Calculations on orthorhombic aluminium oxide (Cmc2_1) with r2SCAN yield a conduction-band effective mass along c of 0.43 mₑ, an electron effective mass me* along the b direction of 0.46 mₑ and an electron effective mass along the a axis of 0.50 mₑ.

With r2SCAN+U, we obtain for monoclinic Na2MoReO6 (P2_1/c) an electron mass 2° off the ab-plane normal of 1.4 mₑ, a me* at 2° from a of 3.5 mₑ and an electron effective mass me* along the b direction of 3.5 mₑ.

Calculations on trigonal KTlReCl6 (P-31c) with r2SCAN+rVV10 yield an ab-plane effective electron mass of 8.6 mₑ and a conduction-band effective mass along c of 33 mₑ.

Calculations on RbAuSiS3 (C2/m) with r2SCAN+rVV10 yield an electron effective mass me* along the b direction of 0.20 mₑ, a conduction-band effective mass along c of 0.47 mₑ and a conduction-band effective mass along the bc-plane normal of 2.1 mₑ.

Calculations on orthorhombic Y2OTe2 (Ibam) with r2SCAN+rVV10 yield a conduction-band effective mass along c of 0.28 mₑ, an electron effective mass me* along the b direction of 0.29 mₑ and an electron effective mass along the a axis of 1.1 mₑ.

With r2SCAN, we obtain for SrRuVO6 (P3) an ab-plane effective electron mass of 18 mₑ.

Calculations on orthorhombic KAg2Cd2F7 (Imm2) with r2SCAN yield a conduction-band effective mass along c of 0.51 mₑ, an electron effective mass along the a axis of 0.53 mₑ and an electron effective mass me* along the b direction of 0.86 mₑ.

Calculations on Nd3AlS6 (Cmc21) with r2SCAN+rVV10 yield an electron effective mass along the a axis of 0.35 mₑ, an electron effective mass me* along the b direction of 1.6 mₑ and a conduction-band effective mass along c of 2.9 mₑ.

With r2SCAN, we obtain for monoclinic bismuth titanate (C2/m) an electron effective mass me* along the b direction of 0.45 mₑ and an electron effective mass along the a axis of 0.48 mₑ.

Calculations on hexagonal K4Er(P3O9)2Cl·3H2O (P6_3/m) with r2SCAN yield an ab-plane effective electron mass of 0.54 mₑ and a conduction-band effective mass along c of 0.57 mₑ.

With r2SCAN, we obtain for Na2CN2 (C2/m) an electron effective mass me* along the b direction of 0.59 mₑ, a me* at 7° from a of 0.63 mₑ and an electron mass 7° off the ab-plane normal of 0.94 mₑ.

With r2SCAN, we obtain for tetragonal gallium vanadate (I-4) an ab-plane effective electron mass of 2.5 mₑ and a conduction-band effective mass along c of 1.9 mₑ.

With r2SCAN+U, we obtain for monoclinic SrMn2F6 (C2/m) a me* at 4° from a of 0.57 mₑ, an electron effective mass me* along the b direction of 0.60 mₑ and an electron mass 4° off the ab-plane normal of 0.61 mₑ.

With r2SCAN, we obtain for Cd5(PO4)3Cl (P63/m) an ab-plane effective electron mass of 0.36 mₑ and a conduction-band effective mass along c of 0.37 mₑ.

With r2SCAN, we obtain for triclinic BaIrO5 (P-1) a me* at 9° from a of 1.8 mₑ, an electron effective mass along a direction 25° from [001] of 3.4 mₑ and an effective electron mass at 20° to the b* axis of 16 mₑ.

Calculations on hexagonal BaSrMn2O6 (P6_3/mmc) with r2SCAN+U yield an ab-plane effective electron mass of 3.2 mₑ and a conduction-band effective mass along c of 1.2 mₑ.

With r2SCAN+U, we obtain for Co2P2O7 (P-1) an electron effective mass at 8° from the normal to the bc plane of 20 mₑ and an electron effective mass along a direction 17° from [001] of 26 mₑ.

With r2SCAN, we obtain for hexagonal LaZn3As3 (P6_3/mmc) an ab-plane effective electron mass of 0.45 mₑ and a conduction-band effective mass along c of 0.62 mₑ.

Calculations on tetragonal silver thioarsenate (I-42m) with r2SCAN yield an ab-plane effective electron mass of 0.18 mₑ and a conduction-band effective mass along c of 0.19 mₑ.

With r2SCAN, we obtain for tetragonal Li2TlHgF8 (I-4m2) an ab-plane effective electron mass of 8.9 mₑ.

Calculations on triclinic C24H26N2O2Si2 (P-1) with r2SCAN+rVV10 yield a me* at 4° from a of 2.9 mₑ and an electron mass 11° off the ab-plane normal of 11 mₑ.

Calculations on monoclinic Na2MnSnS4 (C2) with r2SCAN+rVV10 yield an electron effective mass at 10° from the normal to the bc plane of 0.47 mₑ, an electron effective mass me* along the b direction of 0.54 mₑ and an electron effective mass along a direction 10° from [001] of 0.66 mₑ.

With r2SCAN+U+rVV10, we obtain for tetragonal Rb3Mn2Br7 (I4/mmm) an ab-plane effective electron mass of 0.33 mₑ and a conduction-band effective mass along c of 1.0 mₑ.

Calculations on monoclinic Cu2Al2TeS3 (C2) with r2SCAN yield an electron mass 6° off the ab-plane normal of 0.27 mₑ, an electron effective mass me* along the b direction of 0.29 mₑ and a me* at 6° from a of 0.32 mₑ.